Calculations on gaseous MoMeCl2⁺ (triplet, cation of: dichloro(methyl)molybdenum) with PBE0-D3(BJ)//ωB97X-D3(BJ) (remark: the singlet is spin-contaminated, so the true gap is probably about twice this) yield an electronic energy of the singlet relative to the triplet of 0.34 eV.
With ωB97M-V//ωB97X-D3(BJ), we obtain for gaseous MoCp2H⁺ (triplet, cation of: bis(cyclopentadienyl)hydridomolybdenum) (remark: the singlet is spin-contaminated, so the true gap is probably about twice this) an electronic energy of the singlet relative to the triplet of 0.32 eV.
Calculations on gaseous Ti(NEtMe)2 (name: bis(ethylmethylamido)titanium) with ωB97M-V//ωB97X-D3(BJ) (remark: the singlet is spin-contaminated, so the true gap is probably about twice this) yield an electronic energy of the singlet relative to the triplet of 0.27 eV.
Calculations on gaseous Ru(acac)(CO)⁻ (triplet, anion of: (acetylacetonato)(carbonyl)ruthenium) with r²SCAN-D4//ωB97X-D3(BJ) (remark: the singlet is spin-contaminated, so the true gap may differ much; a ground state's spin is unsure) yield an electronic energy of the singlet relative to the triplet of 0.04 eV.
Calculations on gaseous TiCpBr (name: bromo(cyclopentadienyl)titanium) with PBE0-D3(BJ)//ωB97X-D3(BJ) (remark: the singlet is spin-contaminated, so the true gap is probably about twice this) yield an electronic energy of the singlet relative to the triplet of 0.33 eV.
With PBE0-D3(BJ)//ωB97X-D3(BJ), we obtain for gaseous SbOF2⁺ (triplet, cation of: difluorooxoantimony) (remark: a ground state's spin is unsure) an electronic energy of the singlet relative to the triplet of 0.08 eV.
With r²SCAN-D4//ωB97X-D3(BJ), we obtain for gaseous WOBr2 (name: dibromooxotungsten) (remark: the singlet is spin-contaminated, so the true gap may differ much; a ground state's spin is unsure) an electronic energy of the singlet relative to the triplet of 0.05 eV.
With ωB97M-V//ωB97X-D3(BJ), we obtain for gaseous MoMeCl3 (name: trichloro(methyl)molybdenum) (remark: the singlet is spin-contaminated, so the true gap is probably about twice this) an electronic energy of the singlet relative to the triplet of 0.35 eV.